{"compound": "RhFeTi6", "space_group": "I4/mmm", "method": "r2SCAN meta-GGA", "site moments (Fe) [μB]": -1.66, "site moments (Rh) [μB]": -0.21}
{"compound": "Fe22ZnC6", "space_group": "Fm-3m", "method": "r2SCAN meta-GGA", "site moments (Zn) [μB]": -0.10, "site moments (C) [μB]": -0.20}
{"compound": "PuSrGe", "space_group": "P4/nmm", "method": "r2SCAN meta-GGA", "site moments (Sr) [μB]": 0.04, "site moments (Pu) [μB]": 5.34, "site moments (Ge) [μB]": -0.20}
{"compound": "Pt8CoW2", "space_group": "C2/m", "method": "r2SCAN meta-GGA", "site moments (Co) [μB]": 2.22}
{"compound": "RhScBa2O6", "space_group": "Fm-3m", "method": "r2SCAN meta-GGA", "site moments (Rh) [μB]": 0.88, "site moments (O) [μB]": 0.14}
{"compound": "inverse Heusler NiMn2Ge", "method": "r2SCAN meta-GGA", "site moments (Ni) [μB]": 0.18, "site moments (Ge) [μB]": 0.04}
{"compound": "Cu3Zr2Sc", "space_group": "Cmmm", "method": "r2SCAN meta-GGA", "site moments (Sc) [μB]": 0.06}
{"compound": "CsNpSe2", "space_group": "P63/mmc", "method": "r²SCAN+rVV10", "site moments (Np) [μB]": 3.76, "site moments (Se) [μB]": -0.04}
{"compound": "PtCo3", "space_group": "Pmm2", "method": "r2SCAN meta-GGA", "site moments (Pt) [μB]": 0.40}
{"compound": "RuNa6F12", "space_group": "P-1", "method": "r2SCAN meta-GGA", "site moments (Ru) [μB]": 1.62}
{"compound": "Na2VSiO4(CO3)", "space_group": "P21/m", "method": "r²SCAN+U", "site moments (V) [μB]": 0.79}
{"compound": "C16H22CuN4O10", "space_group": "P-1", "method": "r²SCAN+rVV10", "site moments (Cu) [μB]": 0.70}